A free-standing 2D crystal of tetragonal Ca3Cu2O4Br2 (I4/mmm) (1-layer) was studied in rVV10, where its cleavage energy E_cl equals 0.4 J m-2.
A neutral missing Ga atom (VGa) in orthorhombic Zr3GaO (Cmcm) (30 atoms per supercell) was studied in r2SCAN, where its average outward displacement of the defect's nearest neighbors equals -0.028 Å and its maximum host-atom displacement equals 0.095 Å.
Hf at the In position (HfIn) in tetragonal InBi (P4/nmm) (1 out of 16) was studied in r2SCAN+rVV10, where its density of states within about 0.4 eV of the Fermi energy equals 0.265 states/eV per atom.
Within r2SCAN+rVV10+SOC, the monoclinic BaTiO3(001) surface (P21/m) (thickness t = 6.3 Å) is found to have an ionization potential of 5.4 eV.
A neutral Ag interstitial in BaSr2Ag6 (P6/mmm) (27-atom cell, from the pure elements) was studied in r2SCAN, where its formation energy equals 0.6 eV.
Cd5ZnSe6 (P31m) was studied in PBEsol, where its volume per atom equals 27 A^3/atom.
Within r2SCAN, the orthorhombic RuRhPtAl3(010) surface (Amm2) (thickness t = 6.2 Å) is found to have a work function of 4.9 eV.
Within r2SCAN+D3(BJ)-ATM, As at the P position (AsP) in tetragonal AgCuPS4 (I-4) (1 out of 5) is found to have a ΔE_sub of 1.1 eV.
Within SCAN+rVV10, monoclinic MgBe2Hg9S6Te6 (Cm) (remark: doubtful: it includes the strain energy of another functional's geometry) is found to have an E_mix (ref. BeHg3S2Te2 and MgHg3S2Te2, both R3m) of -6.040 meV atom⁻¹.
V substituting for Sn in 1T-SnSe2 (P-3m1) (25% V) was studied in PBEsol+DMFT, where its largest lasting magnetic moment of any d shell in the paramagnetic regime equals 2.806 μ_B and its max. d-shell μ_inst equals 3.111 μ_B.
rhombohedral CuPtF6 (R-3) was studied in r2SCAN, where its unit-cell parameter a equals 4.943 Å and its lattice parameter c equals 13.75 Å.
Within r2SCAN+SOC, the orthorhombic Ti2NbIn(001) surface (Cmcm) (thickness t = 9.4 Å) is found to have a density of states within about 0.2 eV of the Fermi energy of 1.249 states/eV per atom.
monoclinic Cd3MgS4 (Cm) was studied in BLYP, where its reciprocal of the direction-averaged inverse hole effective mass equals 0.418 mₑ.
Within r2SCAN, a neutral missing Co atom (VCo) (12-fold site) in hexagonal Co7P4 (P-6m2) (33 atoms per supercell) is found to have a density of states within about 0.4 eV of the Fermi energy of 0.514 states/eV per atom, a spin polarization ratio near the Fermi energy of -20.13 %, a net spin magnetic moment per cell of 7.064 μ_B and a largest single-site spin moment (m_max) of 1.385 μ_B.
Within TM, Se at the Te position (SeTe) in hexagonal HgZnSTe (P63mc) (1 out of 8) is found to have a calculated E_LUMO − E_HOMO of 0.000 eV.
Within r2SCAN, Sn at the As position (SnAs) in tetragonal La2PdZnAs2O2 (P-4m2) (1 out of 8) is found to have a density of states within about 0.4 eV of the Fermi energy of 0.312 states/eV per atom.